DFT results

At the vdW-DF2 level, rhombohedral As1 Li2 Ni3 (space group R-3m, No. 166) shows an average DOS within approximately ±0.2 eV of the Fermi level of 0.566 states/eV per atom. According to PBEsol, tetragonal La3 N2 Sn1 (space group I4/mmm, No. 139) (under 3 GPa) has an average DOS within approximately ±0.2 eV of the Fermi level of 0.576 states/eV per atom. At the r2SCAN+D3(BJ) level, SiSe2 (space group P63/mmc) (remark: doubtful: it relaxed to a cell whose proportions differ from the given one's by over 8%) shows an average DOS within approximately ±0.2 eV of the Fermi level of 0.273 states/eV per atom and a relative energy E_rel (reference: C2221 structure) of 397.5 meV per atom. According to WC, monoclinic Ge4 Pd3 Ru1 (space group Pm, No. 6) (under biaxial strain of +2% in the (001) plane) has an average DOS within approximately ±0.2 eV of the Fermi level of 0.406 states/eV per atom. According to r2SCAN+SOC, hexagonal Au2 Ba1 (space group P6/mmm, No. 191) (same cell size and shape as BaGe2) has an average DOS within approximately ±0.2 eV of the Fermi level of 0.479 states/eV per atom. At the GFN1-xTB (tight binding) level, SbB4P5 (space group R3m) shows an average DOS within approximately ±0.2 eV of the Fermi level of 0.155 states/eV per atom. At the TM level, rhombohedral Bi2 Ca1 Hg2 Na2 (space group R-3m, No. 166) (under biaxial strain of +1% in the (0001) plane) shows an average DOS within approximately ±0.2 eV of the Fermi level of 0.349 states/eV per atom. At the PBEsol level, VWAs2 (space group Pmc21) shows an average DOS within approximately ±0.2 eV of the Fermi level of 0.629 states/eV per atom, a Voigt–Reuss–Hill shear modulus of 96.82 GPa, a Young's modulus (Voigt–Reuss–Hill average) of 246.3 GPa, a Voigt-Reuss-Hill Poisson ratio ν_VRH of 0.272, a longitudinal sound speed in the polycrystalline material of 5.449 km/s and a transverse wave speed c_T in a polycrystalline solid of 3.049 km/s. According to PBEsol, rhombohedral Cl6 K1 Tc1 (space group R-3m, No. 166) has an average DOS within approximately ±0.2 eV of the Fermi level of 1.301 states/eV per atom, a Voigt–Reuss–Hill shear modulus of 4.11 GPa, a Young's modulus (Voigt–Reuss–Hill average) of 11.34 GPa, a second-order elastic constant C11 of 18.51 GPa, a second-order elastic constant C12 of 14.73 GPa and a second-order elastic constant C13 of 11.01 GPa. According to PBEsol, orthorhombic Ag2 In3 Sn1 Zr2 (space group Fmmm, No. 69) has an average DOS within approximately ±0.2 eV of the Fermi level of 0.356 states/eV per atom. According to LDA, tetragonal In1 Pd2 Zn1 (space group P4/mmm, No. 123) has an average DOS within approximately ±0.2 eV of the Fermi level of 0.407 states/eV per atom, a ⟨v_F⟩ of 7.028 10⁵ m/s and a relative energy E_rel (reference: Fm-3m structure) of -7.49 meV per atom. According to r2SCAN+rVV10, MoSnSSe3 (space group Cm) has an average DOS within approximately ±0.2 eV of the Fermi level of 0.337 states/eV per atom. At the r2SCAN level, tetragonal Al5 S4 Si1 (space group I4/m, No. 87) (under 4 GPa) shows an average DOS within approximately ±0.2 eV of the Fermi level of 0.240 states/eV per atom. According to PBEsol, orthorhombic Ni3 Pt5 (space group Cmmm, No. 65) has an average DOS within approximately ±0.2 eV of the Fermi level of 1.608 states/eV per atom, a spin polarisation of the electronic states near the Fermi level of -41.25 % and a largest local spin magnetic moment μ_spin of 0.648 μB. According to PBEsol, hexagonal Ni7 W1 (space group P-6m2, No. 187) (uniaxially strained by +3% along [1-100]) has an average DOS within approximately ±0.2 eV of the Fermi level of 1.010 states/eV per atom, an energy difference ΔE with respect to the unstrained lattice of 8.146 meV per atom and a uniaxial stress (tension positive) of 7.946 GPa. At the PBEsol level, RhInCu2 (space group Pmm2) (on the lattice of RhAgCu2) shows an average DOS within approximately ±0.2 eV of the Fermi level of 0.484 states/eV per atom, a Voigt–Reuss–Hill shear modulus of 66.98 GPa, a Young's modulus (Voigt–Reuss–Hill average) of 181.7 GPa, a Voigt-Reuss-Hill Poisson ratio ν_VRH of 0.356, a longitudinal sound speed in the polycrystalline material of 5.282 km/s and a transverse wave speed c_T in a polycrystalline solid of 2.497 km/s.